First-principles data

Within PET-OMat-S (machine-learned potential), GaAlNP (space group P3m1, trigonal) (+1.2% uniaxial strain along [11-20]) is found to have a volume of 16 Å³ per atom.

Mg₃Sb₂ (space group P3̄m1, trigonal) (+1% biaxial strain in the (11-20) plane, other dimensions held) was studied in MS2, where its computed smallest direct gap equals 1.452 eV.

Within PET-OMat-S (machine-learned potential), Nb₃W₂Mo (space group P3m1, trigonal) (+0.8% uniaxial strain along [11-20]) is found to have an energy relative to the unstrained cell of 0.501 meV/atom and a uniaxial stress, positive in tension of 1.176 GPa.

Ta3NbO10 (space group Pmm2) (+2% biaxial strain in the (100) plane, other dimensions held) was studied in PET-OMAD-S (machine-learned potential), where its energy relative to the unstrained cell equals 14.56 meV/atom and its mean in-plane stress, positive in tension equals 8.662 GPa.

Within DFT-PBE, Ti₃Co₃Ge₂Si (space group P6̄, hexagonal) is found to have a volume of 14 Å³ per atom.

Within DFT-PBEsol, FePtNi₂ (space group Pmma, orthorhombic) is found to have a bulk modulus of 231 GPa.

ordered Mg₀.₅Zn₀.₅S (space group P4/mmm, tetragonal) was studied in DFT (r2SCAN), where its computed smallest direct gap equals 1.410 eV.

Within SevenNet-0 (machine-learned potential), CoPtNi₂Si₄ (space group P2₁/m, monoclinic) (-1.6% biaxial strain in the (001) plane) is found to have a volume of 13 Å³ per atom.